N2H4* dissociation to NH2NH* + H* on NH/Ru(10-15) with 8.9 NH species/nm², 1.35 nm² cell
functional: RPBE//rev-vdW-DF2
activation barrier from the adsorbed reactant: 1.06 eV
reverse activation barrier from the separately adsorbed products: 0.66 eV
energy of the transition state less that on the clean surface, both relative to the gas: 1.43 eV

surface reaction SiBr2I(a) → SiBr2(a) + I(a) on the Si termination of HfSi(210) (unit cell axes b < c < a)
functional: r2SCAN+rVV10//rev-vdW-DF2
remark: the same calculation in rev-vdW-DF2 missed its lab check
activation barrier from the adsorbed reactant: 0.06 eV

(CH3)2NNH2* dissociation to CH3N(CH2)NH2* and H* on the Ir(111) surface at a Cp precoverage of 1.9 nm⁻², 1.61 nm² cell
functional: r2SCAN+rVV10//rev-vdW-DF2
remark: the same calculation in rev-vdW-DF2 missed its lab check on clean surfaces' barriers; the layer has a lower arrangement that the search missed
activation barrier from the adsorbed reactant: 0.74 eV

transfer of one hydrogen atom from SiH2I2* to the surface, leaving SiHI2*, on CoSi(100) (Co/Si-terminated, 3.4 preadsorbed CO/nm²), 1.17 nm² cell
functional: optB88-vdW//rev-vdW-DF2
remark: the same calculation in rev-vdW-DF2 missed its lab check on clean surfaces' barriers; an adsorbed state may be short-lived
activation barrier from the adsorbed reactant: 0.27 eV

elementary step CH2OH* → HCHO* + H* at the Si/Ti-terminated (0001) surface of Ti5Si3
functional: rev-vdW-DF2
remark: this method missed its lab check; the program warned about an electronic state
activation barrier from the adsorbed reactant: 0.58 eV

Rh(hfac)(CO)2(ads) → Rh(hfac)(CO)(ads) + CO(ads) on Rh(111) bearing 23.5 B atoms per square nanometre, 1.57 nm² cell, hfac: hexafluoroacetylacetonate
functional: rev-vdW-DF2
remark: this method missed its lab check on clean surfaces' barriers; the surface itself rearranges; the layer has a lower arrangement that the search missed; the barrier may be too high, as the path starts above the reactants' lowest state; the search may have missed a lower arrangement of the layer
activation barrier from the adsorbed reactant: 0.55 eV

scission of Al(C2H5)3Br* into Al(C2H5)2Br* and C2H5* on Al-terminated ZrAl3 (110) in the D0₂₃ (ZrAl3-type) structure
functional: optB88-vdW//rev-vdW-DF2
remark: the same calculation in rev-vdW-DF2 missed its lab check
activation barrier from the adsorbed reactant: 0.31 eV

the reaction Ni(CH2CHCH2)2* → Ni(CH2CHCH2)* + CH2CHCH2* on Ni-terminated δ-Ni2Si(100) (axes b < a < c) precovered with 13.4 Si per nm², 1.05 nm² cell
functional: rev-vdW-DF2
remark: this method missed its lab check on clean surfaces' barriers; the surface itself rearranges
activation barrier from the adsorbed reactant: 0.29 eV
energy of the transition state relative to the gas-phase reactant: -2.64 eV